When HfTa3C4 [R-3m, rhombohedral] is calculated with DFT (r2SCAN), the total magnetic moment per atom is 0.0 Bohr magnetons per atom.
We ran DFT (r2SCAN) on ZrGeO4 [I41/amd, tetragonal] and found that its formation enthalpy is -2.8 eV/atom.
We ran DFT (r2SCAN) on Ag4Hg [I4/m, tetragonal] and found that its ρ_calc is 11.60 g cm⁻³, its E_hull (compound itself excluded from the hull) is 11 meV/atom and its electronic density of states at the Fermi level N(EF) is 0.26 per eV per atom.
We ran DFT (r2SCAN) on FeB-type TiSi [Pnma] and found that its minimum over directions of the r2SCAN phonon-limited resistivity ρ at 300 K is 20.27 micro-ohm cm, its r2SCAN electrical resistivity anisotropy ratio (max/min) is 1.05, its phonon-limited resistivity at 77 K from the Ziman formula (r2SCAN) is 1.56 micro-ohm cm, its phonon-limited (1/ρ)(dρ/dT) at T = 300 K from r2SCAN is 0.421 % per K, its electron transport lifetime τtr at 300 K (Drude model, r2SCAN) is 38.9 fs and its Drude plasma frequency calculated with r2SCAN is 2.46 eV.
We ran r2SCAN, harmonic on ThPdAl3 [I4mm, tetragonal] (element: Al) and found that its min ω_opt(Γ) (r2SCAN, < 0 if imaginary) is 90 1/cm, its highest Γ-point phonon frequency without LO-TO splitting (r2SCAN) is 356 1/cm, its ω_min at cell-doubling q-points (r2SCAN, negative if imaginary) is 72 1/cm, its r2SCAN most negative phonon frequency (0 if no imaginary modes) is 0 1/cm, its highest lattice vibrational frequency from the r2SCAN meta-GGA is 356 1/cm and its mean phonon wavenumber at the r²SCAN level is 204 1/cm.
When BaRh2Ge2 [I4/mmm, tetragonal] is calculated with DFT (r2SCAN), the total magnetic moment per atom is 0.0 Bohr magnetons per atom.
We ran DFT (r2SCAN) on SrMn2As2 [I4/mmm, tetragonal] and found that its formation enthalpy is -0.9 eV/atom.
We ran r2SCAN+U on TlCrP2O7 [P21/c, monoclinic] and found that its total magnetic moment per atom is 0.0 Bohr magnetons per atom.